Computed values

crystal, system, method, remark, q_IAO(Zr) in the ground state [e]
amorphous Al2O3 with an amorphous ZrO2 overlayer, Zr atom (bonded to 6 O at 1.97 to 2.14 Å; 1.1 Å into the amorphous ZrO2 from the interface) in a stack, HSE06, one small model of the interface, 1.62
orthorhombic Hf0.5Zr0.5O2(100) on amorphous SiO2, Zr atom (bonded to 6 O at 2.00 to 2.23 Å; 1.2 Å into the orthorhombic Hf0.5Zr0.5O2 from the interface) in a stack, HSE06, one small model of the interface; the alloy is an ordered stand-in, 1.63